DFT results

Compound & Symmetry & Case & Theory & Remark & Result & experiment \\
\hline
2H-CuGaO2 & P63/mmc & - & MACE-MPA-0 (machine-learned potential) & - & shear modulus (Hill average) 50.71 GPa; Young's modulus (Hill average) 134.7 GPa; elastic constant C11 190.6 GPa; elastic constant C12 69.21 GPa; elastic constant C13 82.60 GPa; elastic constant C33 394.7 GPa & - \\
Cu2InGaO4 (copper indium gallium oxide) & P-3m1 & in the unit cell of Cu2InAlO4 & PBEsol & - & shear modulus (Hill average) 44.01 GPa; Young's modulus (Hill average) 122.0 GPa; elastic constant C11 223.8 GPa; elastic constant C12 105.5 GPa; elastic constant C44 18.13 GPa & - \\
Ag12Sn3Sb & Pmm2 & - & PET-OMat-S (machine-learned potential) & - & shear modulus (Hill average) 16.47 GPa; Young's modulus (Hill average) 46.00 GPa; Poisson's ratio (Hill average) 0.396; longitudinal speed of sound in a polycrystal 3.192 km/s; transverse speed of sound in a polycrystal 1.323 km/s; elastic Debye temperature 165.4 K & - \\
Rb3Cl2Br & P-6m2 & - & PBE & - & shear modulus (Hill average) 6.30 GPa; Young's modulus (Hill average) 16.29 GPa; elastic constant C11 19.43 GPa; elastic constant C12 9.99 GPa; elastic constant C13 7.74 GPa & - \\
VMo2CrN4 (vanadium molybdenum chromium nitride) & P-3m1 & - & MACE-MPA-0 (machine-learned potential) & - & shear modulus (Hill average) 180.5 GPa; Young's modulus (Hill average) 469.8 GPa; elastic constant C11 593.2 GPa; elastic constant C12 259.1 GPa; elastic constant C13 280.0 GPa; elastic constant C33 752.3 GPa & - \\
NiInSn2 intermetallic & P-6m2 & - & MACE-MPA-0 (machine-learned potential) & - & shear modulus (Hill average) 17.42 GPa; Young's modulus (Hill average) 47.35 GPa; elastic constant C11 81.67 GPa; elastic constant C12 50.02 GPa; elastic constant C13 45.17 GPa; elastic constant C33 64.95 GPa & - \\
Sc3InN4 & P4/mmm & - & PBE & - & shear modulus (Hill average) 129.3 GPa; Young's modulus (Hill average) 315.3 GPa; elastic constant C11 384.1 GPa; elastic constant C12 72.47 GPa; elastic constant C13 113.9 GPa & - \\
Cs2PbCl3I3 & R3m & - & SevenNet-l3i5+D3(BJ) (machine-learned potential) & - & shear modulus (Hill average) 3.88 GPa; Young's modulus (Hill average) 10.58 GPa; elastic constant C11 19.16 GPa; elastic constant C12 10.95 GPa; elastic constant C13 8.46 GPa; elastic constant C33 20.42 GPa & - \\
Ga7AlP2As6 & R3 & - & GFN1-xTB (tight binding) & - & shear modulus (Hill average) 35.16 GPa; Young's modulus (Hill average) 87.77 GPa; elastic constant C11 107.5 GPa; elastic constant C12 39.36 GPa; elastic constant C13 32.69 GPa; elastic constant C33 99.37 GPa & - \\
CoSi2 (cobalt silicide) & I4/mmm & - & GFN1-xTB (tight binding) & - & shear modulus (Hill average) 38.43 GPa; Young's modulus (Hill average) 106.2 GPa; energy relative to the fluorite structure 305.1 meV/atom; Poisson's ratio (Hill average) 0.381; longitudinal speed of sound in a polycrystal 6.382 km/s; transverse speed of sound in a polycrystal 2.794 km/s & CoSi2 (Fm-3m): Young's modulus 160 GPa \\
W & Im-3m & - & PET-OMat-S (machine-learned potential) & - & shear modulus (Hill average) 141.7 GPa; Young's modulus (Hill average) 366.2 GPa; elastic constant C11 490.4 GPa; elastic constant C12 194.3 GPa; elastic constant C44 137.7 GPa & shear modulus 152 GPa (bcc), Young's modulus 415 GPa (bcc), C11 515 GPa (bcc, 298 K), C12 198 GPa (cubic, single crystal, 293 K), C44 151 GPa (bcc, single crystal, 298 K) \\
LiBeBi intermetallic & P63/mmc & - & PET-MAD-S 1.6 (machine-learned potential) & - & shear modulus (Hill average) 21.21 GPa; Young's modulus (Hill average) 53.56 GPa; elastic constant C11 131.2 GPa; elastic constant C12 38.05 GPa; elastic constant C13 7.53 GPa; elastic constant C33 39.17 GPa & - \\
L12 Pt3Fe & - & - & EAM (force field) & not the ground state & shear modulus (Hill average) 78.42 GPa; Young's modulus (Hill average) 214.9 GPa; elastic constant C11 346.4 GPa; elastic constant C12 239.4 GPa; elastic constant C44 101.3 GPa & - \\
In4P3N & P-43m & - & LDA & - & shear modulus (Hill average) 34.21 GPa; Young's modulus (Hill average) 90.16 GPa; elastic constant C11 113.3 GPa; elastic constant C12 67.01 GPa; elastic constant C44 44.44 GPa; Poisson's ratio (Hill average) 0.318 & - \\
ordered W0.5Mo0.5Si2 & P2 & - & PET-OMat-S (machine-learned potential) & - & shear modulus (Hill average) 129.7 GPa; Young's modulus (Hill average) 321.2 GPa & - \\
Cd2ZnSe3 (cadmium zinc selenide) & I-4m2 & - & PW91 & - & shear modulus (Hill average) 17.11 GPa; Young's modulus (Hill average) 46.17 GPa; elastic constant C11 77.78 GPa; elastic constant C12 29.96 GPa; elastic constant C13 44.45 GPa & - \\